Simulation summary

At the r2SCAN+rVV10 level, Ag₂PdCl₅ [Cmcm] shows a plasma frequency of 2.32 eV, a rms Fermi velocity of 7.86 ×10⁵ m/s, a resistivity times mean free path of 72.6 ×10⁻¹⁶ Ω m², a lowest plasma frequency of 0.21 eV, a highest plasma frequency of 4.00 eV and a resistivity times mean free path along best axis of 24.4 ×10⁻¹⁶ Ω m².
At the r2SCAN meta-GGA level, Ti₄GaGe₇ [I-4m2] shows a plasma frequency of 2.41 eV, a rms Fermi velocity of 4.13 ×10⁵ m/s, a resistivity times mean free path of 36.2 ×10⁻¹⁶ Ω m², a lowest plasma frequency of 1.53 eV, a highest plasma frequency of 2.74 eV and a resistivity times mean free path along best axis of 28.0 ×10⁻¹⁶ Ω m².
According to r2SCAN meta-GGA, Nb10Ge7 [P-31m] has a plasma frequency of 2.72 eV, a rms Fermi velocity of 2.88 ×10⁵ m/s, a resistivity times mean free path of 21.1 ×10⁻¹⁶ Ω m², a lowest plasma frequency of 2.63 eV, a highest plasma frequency of 2.77 eV and a resistivity times mean free path along best axis of 20.1 ×10⁻¹⁶ Ω m².
According to r2SCAN meta-GGA, Mg₄HfNb₃N₈ [R-3m] has a plasma frequency of 4.33 eV, a rms Fermi velocity of 5.56 ×10⁵ m/s, a resistivity times mean free path of 15.2 ×10⁻¹⁶ Ω m², a lowest plasma frequency of 2.53 eV, a highest plasma frequency of 4.99 eV and a resistivity times mean free path along best axis of 11.5 ×10⁻¹⁶ Ω m².
According to r2SCAN meta-GGA, NiRuGaAl [Pmmm] has a plasma frequency of 4.85 eV, a rms Fermi velocity of 7.02 ×10⁵ m/s, a resistivity times mean free path of 16.5 ×10⁻¹⁶ Ω m², a lowest plasma frequency of 4.71 eV, a highest plasma frequency of 5.04 eV and a resistivity times mean free path along best axis of 15.7 ×10⁻¹⁶ Ω m².
According to r2SCAN meta-GGA, Y₂MnGa₆ [Fm-3m] has a plasma frequency of 4.38 eV, a rms Fermi velocity of 7.42 ×10⁵ m/s, a resistivity times mean free path of 20.3 ×10⁻¹⁶ Ω m² and a spin polarisation of current of -17 %.
At the r2SCAN meta-GGA level, LaAg₂Al₅ [Immm] shows a plasma frequency of 4.32 eV, a rms Fermi velocity of 6.58 ×10⁵ m/s, a resistivity times mean free path of 18.7 ×10⁻¹⁶ Ω m², a lowest plasma frequency of 3.62 eV, a highest plasma frequency of 4.99 eV and a resistivity times mean free path along best axis of 15.0 ×10⁻¹⁶ Ω m².
According to r2SCAN+rVV10, MnNbS₅ [P2₁/m] has a plasma frequency of 1.73 eV, a rms Fermi velocity of 2.32 ×10⁵ m/s, a resistivity times mean free path of 44.3 ×10⁻¹⁶ Ω m², a lowest plasma frequency of 0.53 eV, a highest plasma frequency of 2.83 eV and a resistivity times mean free path along best axis of 17.3 ×10⁻¹⁶ Ω m².
According to r2SCAN meta-GGA, Ta3W [P2/m] has a plasma frequency of 7.18 eV, a rms Fermi velocity of 5.97 ×10⁵ m/s, a resistivity times mean free path of 6.09 ×10⁻¹⁶ Ω m², a lowest plasma frequency of 6.64 eV, a highest plasma frequency of 7.98 eV and a resistivity times mean free path along best axis of 4.94 ×10⁻¹⁶ Ω m².
At the r2SCAN meta-GGA level, CaGdO₂ [R-3m] shows a plasma frequency of 3.42 eV, a rms Fermi velocity of 4.94 ×10⁵ m/s, a resistivity times mean free path of 22.3 ×10⁻¹⁶ Ω m², a lowest plasma frequency of 2.51 eV, a highest plasma frequency of 3.79 eV and a resistivity times mean free path along best axis of 18.3 ×10⁻¹⁶ Ω m².
According to r2SCAN+rVV10, Co₂GeTa₄Se₁₂ [C2/m] has a plasma frequency of 1.09 eV, a rms Fermi velocity of 2.69 ×10⁵ m/s, a resistivity times mean free path of 134 ×10⁻¹⁶ Ω m², a lowest plasma frequency of 0.26 eV, a highest plasma frequency of 1.81 eV and a resistivity times mean free path along best axis of 52.9 ×10⁻¹⁶ Ω m².
At the r2SCAN meta-GGA level, V4WRu5 [P4/mmm] shows a plasma frequency of 4.49 eV, a rms Fermi velocity of 3.20 ×10⁵ m/s, a resistivity times mean free path of 9.15 ×10⁻¹⁶ Ω m², a lowest plasma frequency of 2.89 eV, a highest plasma frequency of 5.10 eV and a resistivity times mean free path along best axis of 7.21 ×10⁻¹⁶ Ω m².
According to r2SCAN meta-GGA, MgHfPdAg [F-43m] has a plasma frequency of 5.32 eV, a rms Fermi velocity of 5.79 ×10⁵ m/s and a resistivity times mean free path of 10.4 ×10⁻¹⁶ Ω m².
At the r2SCAN meta-GGA level, ZrTiSi2 [P21/m] shows a plasma frequency of 2.56 eV, a rms Fermi velocity of 4.16 ×10⁵ m/s, a resistivity times mean free path of 32.3 ×10⁻¹⁶ Ω m², a lowest plasma frequency of 2.52 eV, a highest plasma frequency of 2.58 eV and a resistivity times mean free path along best axis of 30.6 ×10⁻¹⁶ Ω m².
At the r2SCAN meta-GGA level, ThIrBC [P4/nmm] shows a plasma frequency of 3.31 eV, a rms Fermi velocity of 5.11 ×10⁵ m/s, a resistivity times mean free path of 24.2 ×10⁻¹⁶ Ω m², a lowest plasma frequency of 3.26 eV, a highest plasma frequency of 3.33 eV and a resistivity times mean free path along best axis of 23.6 ×10⁻¹⁶ Ω m².
At the r2SCAN meta-GGA level, Rb₂Ta₃S₆ [Cmc2₁] shows a plasma frequency of 2.00 eV, a rms Fermi velocity of 3.50 ×10⁵ m/s, a resistivity times mean free path of 45.0 ×10⁻¹⁶ Ω m², a lowest plasma frequency of 0.43 eV, a highest plasma frequency of 2.55 eV and a resistivity times mean free path along best axis of 27.8 ×10⁻¹⁶ Ω m².
At the r2SCAN meta-GGA level, Ba₄YRe₂O₁₂ [R-3m] shows a plasma frequency of 0.77 eV, a rms Fermi velocity of 1.18 ×10⁵ m/s, a resistivity times mean free path of 105 ×10⁻¹⁶ Ω m², a lowest plasma frequency of 0.70 eV, a highest plasma frequency of 0.81 eV and a resistivity times mean free path along best axis of 101 ×10⁻¹⁶ Ω m².
According to r2SCAN meta-GGA, TaPd₆Cu₃ [P2₁/m] has a plasma frequency of 2.96 eV, a rms Fermi velocity of 3.52 ×10⁵ m/s, a resistivity times mean free path of 21.8 ×10⁻¹⁶ Ω m², a lowest plasma frequency of 2.43 eV, a highest plasma frequency of 3.28 eV and a resistivity times mean free path along best axis of 18.4 ×10⁻¹⁶ Ω m².
According to r2SCAN+rVV10, SrAu₂Sb₂ [P2₁/m] has a plasma frequency of 3.90 eV, a rms Fermi velocity of 7.38 ×10⁵ m/s, a resistivity times mean free path of 26.2 ×10⁻¹⁶ Ω m², a lowest plasma frequency of 2.27 eV, a highest plasma frequency of 4.59 eV and a resistivity times mean free path along best axis of 20.2 ×10⁻¹⁶ Ω m².
At the r2SCAN+rVV10 level, Y₆PdBi₂ [P-62m] shows a plasma frequency of 2.23 eV, a rms Fermi velocity of 2.98 ×10⁵ m/s, a resistivity times mean free path of 32.6 ×10⁻¹⁶ Ω m², a lowest plasma frequency of 1.38 eV, a highest plasma frequency of 3.33 eV and a resistivity times mean free path along best axis of 15.6 ×10⁻¹⁶ Ω m².
At the r2SCAN meta-GGA level, BaSr6Mg [Amm2] shows a plasma frequency of 1.58 eV, a rms Fermi velocity of 2.70 ×10⁵ m/s, a resistivity times mean free path of 57.0 ×10⁻¹⁶ Ω m², a lowest plasma frequency of 1.19 eV, a highest plasma frequency of 1.94 eV and a resistivity times mean free path along best axis of 40.5 ×10⁻¹⁶ Ω m².
At the r2SCAN+rVV10 level, Rb₂TlSb₂ [C2/m] shows a plasma frequency of 1.96 eV, a rms Fermi velocity of 3.42 ×10⁵ m/s, a resistivity times mean free path of 48.1 ×10⁻¹⁶ Ω m², a lowest plasma frequency of 1.35 eV, a highest plasma frequency of 2.45 eV and a resistivity times mean free path along best axis of 31.5 ×10⁻¹⁶ Ω m².
According to r2SCAN meta-GGA, Mo₃Cr₃C [Fd-3m] has a plasma frequency of 2.65 eV, a rms Fermi velocity of 2.00 ×10⁵ m/s, a resistivity times mean free path of 17.7 ×10⁻¹⁶ Ω m² and a spin polarisation of current of -45 %.
At the r2SCAN meta-GGA level, Ni₄InSb [Cmcm] shows a plasma frequency of 3.24 eV, a rms Fermi velocity of 3.12 ×10⁵ m/s, a resistivity times mean free path of 17.0 ×10⁻¹⁶ Ω m², a lowest plasma frequency of 2.65 eV, a highest plasma frequency of 3.62 eV and a resistivity times mean free path along best axis of 14.0 ×10⁻¹⁶ Ω m².